Simulation summary

Ir (Fm-3m), Mn solute atom at the (111) surface, unreconstructed, with the B step (close-packed, with a triangular microfacet), on the vicinal (332) surface with terraces 12.5 Å wide, one Mn per 8.1 Å of step, with Mn as an adatom on the terrace, in an fcc hollow by PBEsol (remark: not checked against measurements; on a coarse k-mesh) → E − E(adatom at its most stable terrace site) 0.07 eV